Computed values

MoOCl4(ads) → MoOCl3(ads) + Cl(ads) on Mo(110) at a Zn precoverage of 14.3 nm⁻², slab cell with a surface area of 1.12 nm² by rev-vdW-DF2 (remark: DFT didn't follow the whole path) -> molybdenum-chlorine distance in the activated complex (bond being broken) 2.94 Å, TS imaginary mode frequency with a frozen slab (absolute value) 94 1/cm, net adsorbate charge at the transition state from Bader analysis -1.25 e, zero-point vibrational energy correction to the forward reaction barrier -0.02 eV
MoCl5(ads) → MoCl4(ads) + Cl(ads) on hexagonal MoSi2(10-11) (Si termination) by rev-vdW-DF2 (remark: the surface itself rearranges; it probably has a faster way to split) -> molybdenum-chlorine distance in the activated complex (bond being broken) 3.23 Å, TS imaginary mode frequency with a frozen slab (absolute value) 98 1/cm, net adsorbate charge at the transition state from Bader analysis -1.79 e, zero-point vibrational energy correction to the forward reaction barrier -0.02 eV
surface reaction MoO(HCl)(NH)Cl(ads) → MoO(NH)Cl(ads) + HCl(ads) on Mo/N-terminated β-Mo2N(001) by rev-vdW-DF2 -> molybdenum-chlorine distance in the activated complex (bond being broken) 3.75 Å, TS imaginary mode frequency with a frozen slab (absolute value) 50 1/cm, net adsorbate charge at the transition state from Bader analysis -1.14 e, zero-point vibrational energy correction to the forward reaction barrier 0.00 eV